DFT results

Formula	Functional	RPA total-energy difference with respect to the other phase (positive if this one is higher) [meV atom⁻¹]
NaCl-type ScSe	the RPA on two polymorphs (on r²SCAN's orbitals)	29